DFT results

compound  space group  case  functional  remark  result
Nb2 O8 Sc1 Y1  P2  Nbᵢ×, 24-atom host supercell  LDA  doubtful: the moment doesn't fit the electron count, so bands are partly filled on this k-mesh  total magnetic moment per cell 0.819 μ_B; maximum spin magnetic moment on a single atom 0.170 μ_B
C4 Hf3 Mo1  R3̄m  V_C× (next to 3 Hf and 3 Mo), 32-atom host supercell  PBE  -  density of states N(E) averaged over approximately EF ± 0.4 eV 0.238 states/eV per atom